Computed values

- A15 AlNb3 (Pm-3n), Co_Nb, on 1 of 24 sublattice sites: HISS N(E) within ~0.4 eV of E_F 0.756 states/eV per atom
- MoW3Se4Te4 (Pm): r²SCAN+D3(BJ) N(E) within ~0.4 eV of E_F 0.242 states/eV per atom
- Mo5V5Nb2 (C2/m), Vac_V^0 (next to 6 Mo, 4 Nb and 4 V), 36 atoms per supercell: r2SCAN N(E) within ~0.4 eV of E_F 0.951 states/eV per atom
- NbMoS2Se2 (Imm2), I substituting for S (next to 3 Nb), 25% I: MS0 N(E) within ~0.4 eV of E_F 0.277 states/eV per atom